Calculations on ordered Cd$_{0.5}$Hg$_{0.5}$Se$_{0.5}$Te$_{0.5}$ in P3m1, trigonal (shear strain of +2.25% between the [0001] and [11-20] directions) with r²SCAN yield a strain energy of 0.574 meV per atom and a σ$_{shear}$ of 0.250 GPa.

Calculations on YSc$_3$InN$_5$ in R3m, rhombohedral (+3.6% equibiaxial strain in (0001), other strain components zero) with GGA-PBEsol yield a strain energy of 43.55 meV per atom and an avg. in-plane stress (+ = tension) of 15.07 GPa.

Calculations on CoCu$_2$Sn in Pmmn, orthorhombic with GGA-PBE yield a V/N of 14 A^3/atom.

With r²SCAN, we obtain for Li$_3$Ag in Fm-3m, cubic (+2.4% equibiaxial strain in (001), other strain components zero) a N(E) within ~0.2 eV of E$_F$ of 0.344 states/eV per atom, a mean magnitude of the group velocity on the Fermi surface of 8.351 10⁵ m/s, a strain energy of 2.888 meV per atom and an avg. in-plane stress (+ = tension) of 1.167 GPa.